Calculated properties

| Formula | Space group | Method | Bulk modulus [GPa] |
|---|---|---|---|
| GaSbO4 | I41md | r2SCAN meta-GGA | 209 |
| monoclinic Ni5 Pt2 | C2/m, #12 | r2SCAN meta-GGA | 225 |
| monoclinic Nb2 O8 Ti1 Zn1 | P2, #3 | r²SCAN+rVV10 | 188 |
| triclinic Fe21 O23 | P1, #1 | r²SCAN+U+rVV10 | 167 |
| orthorhombic Li1 Mo2 O4 | Imma, #74 | r²SCAN+U+rVV10 | 92 |
| La2Co3RuGe4 | P-4m2 | r2SCAN meta-GGA | 113 |
| Mo2O5 | I-4 | r²SCAN+U | 144 |
| rhombohedral Ca3 Ni8 Y1 | R3m, #160 | r2SCAN meta-GGA | 107 |
| orthorhombic In5 Ir1 | Pmma, #51 | r²SCAN+rVV10 | 78 |
| monoclinic As4 Ba3 Si2 | C2/c, #15 | r²SCAN+rVV10 | 43 |
| Zr21S8 | I4/m | r2SCAN meta-GGA | 126 |
| Mg2VCl6 | C2/m | r²SCAN+U+rVV10 | 24 |